Calculated properties

r²SCAN gives AmCuOS (space group No. 129) a formation energy of -1.92 eV/atom.
r²SCAN gives Al$_3$Ga$_4$AgBa$_2$ (space group No. 115) a Ba 5d PDOS at E$_F$ (states/eV/Ba atom) of 0.38, an Ag 4d PDOS at E$_F$ (states/eV/Ag atom) of 0.082, a Ga 4s PDOS at E$_F$ (states/eV/Ga atom) of 0.049, a Ga 4p PDOS at E$_F$ (states/eV/Ga atom) of 0.39 and an Al 3p PDOS at E$_F$ (states/eV/Al atom) of 0.22.
r²SCAN+SOC gives C$_6$H$_{10}$N$_2$O$_2$ (space group No. 2) a hole-band spin splitting of 0.00 meV, a valence-band spin-splitting coefficient α of 0.00 eV Å, an energy separation of the spin-split conduction bands of 0.00 meV and a conduction-band spin-splitting coefficient α of 0.00 eV Å.
r²SCAN gives V$_3$LaO$_9$ (space group No. 20) an n-type DOS effective mass of 5.8 m0, a N$_c$ at 300 K of 3.5e+20 per cm³, an energy difference between the first and second conduction bands of 0.00 eV, a m$_h$* of 3.4 m0, a DOS effective mass m*$_{DOS}$ (holes) of 5.7 m0 and a hole effective density of states (Nv) at 300 K of 3.4e+20 per cm³.
HSE06 predicts that SnCaK$_2$Br$_6$ (space group No. 146) has a calculated band gap of 4.11 eV.
r²SCAN+rVV10 predicts that Mo$_2$ZrO$_8$ (space group No. 12) has an average Bader charge of Zr of 2.78 e, an average Bader charge of Mo of 2.78 e and an average Bader charge of O of -1.04 e.
r²SCAN+rVV10 predicts that C$_{10}$H$_{10}$Li$_2$O$_8$S$_2$ (space group No. 14) has a ratio of bulk to shear moduli (K/G) of 2.92, a P-wave velocity V$_P$ of 4.57 km s⁻¹, a transverse speed of sound of 2.22 km s⁻¹, a mean acoustic wave velocity of 2.49 km s⁻¹, a Debye characteristic temperature of 343 K and a lower limit of lattice thermal conductivity of 1.1 W/m-K.
r²SCAN predicts that AlZnAuCu (space group No. 216) has a plasma frequency ω$_p$ of 8.37 eV, a v$_F$,rms of 14.6 ×10⁵ m/s and a ρ·λ of 10.3 ×10⁻¹⁶ Ω m².
r²SCAN gives TlCsGeS$_3$ (space group No. 2) a r²SCAN energy gap without spin-orbit interaction of 2.16 eV.
r²SCAN predicts that InPdY$_4$ (space group No. 216) has a calculated band gap of 0.00 eV.
r²SCAN predicts that Cu2Au4Ga (space group I4/mmm) has a calculated band gap in the presence of spin-orbit coupling of 0.00 eV.
r²SCAN+rVV10 gives Ag$_2$NaRb$_3$As$_2$ (space group No. 6) a 4p orbital population per Rb atom (occupied states) of 6.0, a rubidium 4p band centre (filled states only, valence band top at zero) of -11.82 eV, a 4d orbital population per Ag atom (occupied states) of 9.8, a silver 4d band centre (filled states only, valence band top at zero) of -4.00 eV, a 4s orbital population per As atom (occupied states) of 1.8 and an arsenic 4s band centre (filled states only, valence band top at zero) of -9.51 eV.